First-principles data

Compound & Symmetry & Case & Method & Remark & Surface formation energy [J/m²] & measured \\
\hline
hexagonal LaMn₃Ge₂(101̄0) surface & P6₃/mmc, #194 & 3.5 Å film & DFT (r2SCAN) & - & 1.3 & - \\
monoclinic HfPdSi(010) surface & P2₁/m, #11 & 7.8 Å film & r2SCAN+D3(BJ) & doubtful: it includes the strain energy of another functional's geometry & 2.7 & - \\
rhombohedral CoPt(112̄0) surface & R3m, #160 & 6.7 Å film & MEAM (force field) & - & 2.3 & - \\
tetragonal Ca₉In₄(101) surface & I4/m, #87 & 4.9 Å film & hybrid DFT (HSE06) & doubtful: it includes the strain energy of another functional's geometry & 0.5 & - \\
monoclinic Zr₂CoGa(010) surface & P2₁/m, #11 & 7.5 Å film & r2SCAN+rVV10 & - & 2.1 & - \\
rhombohedral La₂RhSe(112̄0) surface & R3̄m, #166 & 6.2 Å film & DFT (r2SCAN) & - & 1.1 & - \\
Nb4NiAs & P4/mcc & (101) surface, 5.8 Å film & DFT-PBEsol & - & 2.3 & - \\
monoclinic Au₅Cu₄Ga₂(100) surface & C2/m, #12 & 8.5 Å film & r2SCAN+D4+SOC & doubtful: it includes the strain energy of another functional's geometry & 1.5 & - \\
hexagonal Hf₃O(112̄0) surface & P6₃22, #182 & 13.8 Å film & DFT (r2SCAN) & - & 2.6 & - \\
tetragonal InAs(001) surface & P4₂/mnm, #136 & 8.6 Å film & hybrid DFT (HSE06) & - & 0.5 & InAs (F-43m): surface energy = 0.43 J/m² (single crystal, (110) face, indentation) \\
monoclinic InGaBP₃(010) surface & Cm, #8 & 5.5 Å film & DFT-PBEsol & - & 0.8 & - \\
CoTi2Si2 & P4/mbm & (100) surface, 8.8 Å film & DFT-PBEsol & - & 2.6 & - \\
tetragonal Ag₂Cu₃(001) surface & I4/mmm, #139 & 8.7 Å film & DFT (r2SCAN) & - & 1.0 & - \\
Hf4ZrC2N3 & C2/m & (100) surface, 4.7 Å film & HSE12 & doubtful: it includes the strain energy of another functional's geometry & 3.2 & - \\
tetragonal Sc₂As(001) surface & P4/nmm, #129 & 14.8 Å film & MACE-MPA-0 (machine-learned potential) & - & 1.1 & - \\
cubic ScZrRuIr(110) surface & F4̄3m, #216 & 4.5 Å film & PET-OMAD-S (machine-learned potential) & - & 1.9 & - \\
monoclinic RuAsSe(001) surface & P2₁/c, #14 & 14.1 Å film & HISS & doubtful: it includes the strain energy of another functional's geometry & 1.2 & - \\
monoclinic Ti₃Ni₂Si₄(001) surface & C2/m, #12 & 6.8 Å film & hybrid DFT (HSE06) & doubtful: it includes the strain energy of another functional's geometry & 2.2 & - \\
monoclinic Y₆SiTe₃S₂(100) surface & C2/m, #12 & 10.0 Å film & DFT-PBEsol & - & 1.3 & - \\
hexagonal Mg₃YZn₃(0001) surface & P6₃/m, #176 & 4.5 Å film & PET-OMat-S (machine-learned potential) & - & 0.8 & - \\
tetragonal WGe₂(101) surface & I4/mmm, #139 & 9.2 Å film & HSEsol & doubtful: it includes the strain energy of another functional's geometry & 1.9 & - \\
monoclinic W₃Al₈(100) surface & C2/m, #12 & 13.4 Å film & DFT-PBEsol & - & 2.5 & - \\
tetragonal Fe₃CoNi(110) surface & P4mm, #99 & 3.5 Å film & DFT-PBEsol & - & 2.7 & - \\
FeCo5 & P-3m1 & (10-10) surface, 6.8 Å film & PET-OMat-S (machine-learned potential) & doubtful: the cells may differ in a second way, such as a distortion that only some of them made, so their differences needn't come from the stated change & 2.3 & - \\
cubic MgYPdAg(110) surface & F4̄3m, #216 & 21.6 Å film & rVV10 & doubtful: it includes the strain energy of another functional's geometry & 1.1 & - \\
orthorhombic Co₃NiCu₃(010) surface & Imm2, #44 & 5.2 Å film & PET-OMat-S (machine-learned potential) & - & 2.1 & - \\
Ca2RhF8 & C2/m & (001) surface, 12.7 Å film & DFT (r2SCAN) & - & 0.5 & - \\
rhombohedral CoPt₂Cu(112̄0) surface & R3m, #160 & 8.0 Å film & AM05 & doubtful: it includes the strain energy of another functional's geometry & 2.5 & - \\
rhombohedral MgRh₂Bi₄(101̄1) surface & R3̄m, #166 & 3.9 Å film & DFT-PBEsol & - & 0.6 & - \\
monoclinic Ni₃Si₄(010) surface & C2/m, #12 & 9.0 Å film & DFT (r2SCAN) & - & 1.8 & - \\
rhombohedral Mo₂AlC(112̄0) surface & R3m, #160 & 6.0 Å film & DFT (LDA) & doubtful: it includes the strain energy of another functional's geometry & 3.0 & - \\
Hf3MoRu2 & P4/mmm & (110) surface, 11.4 Å film & hybrid DFT (HSE06) & doubtful: it includes the strain energy of another functional's geometry & 2.6 & - \\